Calculated properties

monoclinic ordered CaSe$_{0.25}$S$_{0.75}$ (space group P2/c, No. 13); r2SCAN; average Bader volume per Ca atom: 13.4 Å^3; average Bader volume per Se atom: 36.5 Å^3; average Bader volume per S atom: 33.5 Å^3
Cs2PaI8 (space group C2/m); r²SCAN+rVV10; average Bader volume per Cs atom: 40.7 Å^3; average Bader volume per Pa atom: 21.0 Å^3; average Bader volume per I atom: 51.9 Å^3
hexagonal La$_{3}$Co$_{2}$In$_{4}$ (space group P$\bar{6}$, No. 174); r2SCAN; average Bader volume per La atom: 23.8 Å^3; average Bader volume per Co atom: 20.2 Å^3; average Bader volume per In atom: 27.7 Å^3
Ti6Ga2As (space group P-62m); r2SCAN; average Bader volume per Ti atom: 12.9 Å^3; average Bader volume per Ga atom: 23.2 Å^3; average Bader volume per As atom: 23.1 Å^3
orthorhombic BeIBr (space group Ima2, No. 46); r²SCAN+rVV10; average Bader volume per Be atom: 2.3 Å^3; average Bader volume per I atom: 49.5 Å^3; average Bader volume per Br atom: 40.5 Å^3
rhombohedral Na$_{4}$ScU$_{3}$N$_{8}$ (space group R$\bar{3}$m, No. 166); r2SCAN; average Bader volume per Na atom: 8.9 Å^3; average Bader volume per Sc atom: 9.7 Å^3; average Bader volume per U atom: 15.9 Å^3; average Bader volume per N atom: 16.9 Å^3
monoclinic CrHfTe$_{4}$ (space group P2/m, No. 10); r²SCAN+rVV10; average Bader volume per Cr atom: 12.2 Å^3; average Bader volume per Hf atom: 14.7 Å^3; average Bader volume per Te atom: 36.0 Å^3
monoclinic C$_{10}$H$_{15}$NO (space group P2$_{1}$, No. 4); r²SCAN+rVV10; average Bader volume per C atom: 9.2 Å^3; average Bader volume per H atom: 6.3 Å^3; average Bader volume per O atom: 15.9 Å^3; average Bader volume per N atom: 9.7 Å^3
cubic Mg$_{6}$HfS$_{8}$ (space group Fm$\bar{3}$m, No. 225); r2SCAN; average Bader volume per Mg atom: 5.7 Å^3; average Bader volume per Hf atom: 11.8 Å^3; average Bader volume per S atom: 29.7 Å^3
orthorhombic NiGeSe (space group Pca2$_{1}$, No. 29); r2SCAN; average Bader volume per Ni atom: 12.3 Å^3; average Bader volume per Ge atom: 16.2 Å^3; average Bader volume per Se atom: 20.3 Å^3
monoclinic Mg$_{2}$NiSn$_{2}$ (space group C2/m, No. 12); r2SCAN; average Bader volume per Mg atom: 7.3 Å^3; average Bader volume per Ni atom: 23.3 Å^3; average Bader volume per Sn atom: 32.6 Å^3
Sr3Pd2As3 (space group Cmcm); r²SCAN+rVV10; average Bader volume per Sr atom: 19.2 Å^3; average Bader volume per Pd atom: 24.5 Å^3; average Bader volume per As atom: 29.2 Å^3
hexagonal tricopper silicide (space group P6$_{3}$/mmc, No. 194); r2SCAN; average Bader volume per Cu atom: 11.1 Å^3; average Bader volume per Si atom: 13.3 Å^3
monoclinic Ba$_{6}$NiPd$_{2}$ (space group C2/m, No. 12); r²SCAN+rVV10; average Bader volume per Ba atom: 45.2 Å^3; average Bader volume per Ni atom: 37.5 Å^3; average Bader volume per Pd atom: 42.2 Å^3
orthorhombic Cu$_{2}$GeO$_{3}$ (space group Imm2, No. 44); r2SCAN; average Bader volume per Cu atom: 12.5 Å^3; average Bader volume per Ge atom: 8.0 Å^3; average Bader volume per O atom: 12.7 Å^3
triclinic Mg$_{13}$Pt$_{2}$ (space group P$\bar{1}$, No. 2); r2SCAN; average Bader volume per Mg atom: 15.0 Å^3; average Bader volume per Pt atom: 61.3 Å^3
orthorhombic Pt$_{2}$Al (space group Pmma, No. 51); r2SCAN; average Bader volume per Pt atom: 19.4 Å^3; average Bader volume per Al atom: 5.0 Å^3
tetragonal AuBe$_{12}$ (space group I4/mmm, No. 139); r2SCAN; average Bader volume per Au atom: 23.1 Å^3; average Bader volume per Be atom: 3.6 Å^3
monoclinic Ba$_{3}$AgZn (space group C2/m, No. 12); r2SCAN; average Bader volume per Ba atom: 45.4 Å^3; average Bader volume per Ag atom: 47.3 Å^3; average Bader volume per Zn atom: 37.1 Å^3
tetragonal LiTlMnBr$_{4}$ (space group I$\bar{4}$, No. 82); r²SCAN+U+rVV10; average Bader volume per Li atom: 3.8 Å^3; average Bader volume per Tl atom: 31.1 Å^3; average Bader volume per Mn atom: 16.2 Å^3; average Bader volume per Br atom: 40.0 Å^3
triclinic Sm(NH$_{2}$SO$_{3}$)$_{3}$·H$_{2}$O (space group P$\bar{1}$, No. 2); r²SCAN+rVV10; average Bader volume per Sm atom: 14.6 Å^3; average Bader volume per N atom: 15.8 Å^3; average Bader volume per H atom: 2.8 Å^3; average Bader volume per S atom: 3.8 Å^3; average Bader volume per O atom: 16.0 Å^3
cubic Y$_{3}$Co$_{6}$Al$_{2}$ (space group Im$\bar{3}$m, No. 229); r2SCAN; average Bader volume per Y atom: 16.3 Å^3; average Bader volume per Co atom: 16.9 Å^3; average Bader volume per Al atom: 12.0 Å^3
Fe3Ti(PO4)6 (space group R3); r²SCAN+U; average Bader volume per Fe atom: 7.4 Å^3; average Bader volume per Ti atom: 6.7 Å^3; average Bader volume per P atom: 2.8 Å^3; average Bader volume per O atom: 16.4 Å^3
monoclinic Y$_{2}$Ta$_{4}$Zn$_{3}$N$_{3}$ (space group C2/c, No. 15); r2SCAN; average Bader volume per Y atom: 14.6 Å^3; average Bader volume per Ta atom: 15.3 Å^3; average Bader volume per Zn atom: 19.0 Å^3; average Bader volume per N atom: 11.0 Å^3
tetragonal Ag$_{5}$TeSe$_{2}$ (space group I4/mmm, No. 139); r²SCAN+rVV10; average Bader volume per Ag atom: 18.2 Å^3; average Bader volume per Te atom: 28.6 Å^3; average Bader volume per Se atom: 22.6 Å^3
monoclinic ThPu$_{2}$Se$_{3}$ (space group C2/m, No. 12); r²SCAN+rVV10; average Bader volume per Th atom: 24.0 Å^3; average Bader volume per Pu atom: 22.0 Å^3; average Bader volume per Se atom: 28.0 Å^3
orthorhombic Li$_{5}$CrCl$_{8}$ (space group Cmmm, No. 65); r²SCAN+U; average Bader volume per Li atom: 3.6 Å^3; average Bader volume per Cr atom: 9.1 Å^3; average Bader volume per Cl atom: 29.7 Å^3
hexagonal Sc$_{3}$PdAu$_{2}$In$_{3}$ (space group P$\bar{6}$2m, No. 189); r2SCAN; average Bader volume per Sc atom: 11.8 Å^3; average Bader volume per Pd atom: 21.7 Å^3; average Bader volume per Au atom: 28.3 Å^3; average Bader volume per In atom: 21.8 Å^3
Mn(CO3)2 (space group P21/c); r²SCAN+U; average Bader volume per Mn atom: 6.7 Å^3; average Bader volume per C atom: 2.9 Å^3; average Bader volume per O atom: 13.0 Å^3
monoclinic C$_{13}$H$_{14}$O$_{5}$ (space group P2$_{1}$, No. 4); r²SCAN+rVV10; average Bader volume per C atom: 8.9 Å^3; average Bader volume per H atom: 6.6 Å^3; average Bader volume per O atom: 15.9 Å^3
rhombohedral Ba$_{3}$Sc$_{4}$O$_{9}$ (space group R$\bar{3}$m, No. 166); r2SCAN; average Bader volume per Ba atom: 23.3 Å^3; average Bader volume per Sc atom: 8.5 Å^3; average Bader volume per O atom: 14.0 Å^3
tetragonal ScMgRh$_{2}$ (space group P4/mmm, No. 123); r2SCAN; average Bader volume per Sc atom: 9.8 Å^3; average Bader volume per Mg atom: 5.3 Å^3; average Bader volume per Rh atom: 23.7 Å^3